Simulation summary

DFT-PBEsol gives the Zn_In defect in tetragonal InGa3Al2N6 in P-4m2 (1-in-4 replacement) an energy of substitution of 0.7 eV.